CrTiSe4 (P2/m, no. 10) / r2SCAN+rVV10 / bulk modulus K 42 GPa
CuC5NH5Cl3 (P-1) / r2SCAN+rVV10 / bulk modulus K 25 GPa
InGeS3 (C2/m, no. 12) / r2SCAN+rVV10 / bulk modulus K 33 GPa
SrPdZn (P6_3/mmc, no. 194) / r²SCAN / bulk modulus K 54 GPa